Task: estimate the r2SCAN meta-GGA result for ordered MgSn$_{0.5}$Si$_{0.25}$Ge$_{0.25}$N$_{2}$ in P1.
Answer: mean electronic relative permittivity 4.893 and long-wavelength refractive index (mean over directions) 2.212

Q: What does PBE+D3(BJ) give for Cd2Br3Cl in Fmm2?
A: The volume is 32.3 Å³/atom.

Task: estimate the DFT-LDA result for a neutral H interstitial in Co2HfSi2 in I4/mmm (25-atom cell).
Answer: density of states within about 0.4 eV of the Fermi level 0.543 states/eV per atom

Task: estimate the DFT (PBEsol) result for the (010) surface of SrSnS$_{3}$ in Pnma (d$_{slab}$ = 7.7 Å).
Answer: theoretical smallest direct gap 1.082 eV

Task: estimate the DFT (PBEsol) result for Ni3AgAl6 in P-3m1.
Answer: volume 14.4 Å³/atom

Q: What does DFT (PBEsol) give for Al$_{2}$NP in R-3m?
A: The bulk modulus is 150 GPa.

Task: estimate the MACE-MPA-0 (machine-learned potential) result for a neutral Li interstitial in GeSi11 in C2 (36-atom cell, Si-rich).
Answer: defect formation energy 0.19 eV

Task: estimate the DFT (PBE) result for a sheet of SnSiS2Se2 (remark: doubtful).
Answer: electron affinity 5.87 eV